DFT results

We ran r2SCAN on AgCuCr2SbS6 (space group C2) and found that its average bond length from Ag to its 2 closest atoms is 2.307 Å and its average bond length from Cu to its 2 closest atoms is 2.156 Å.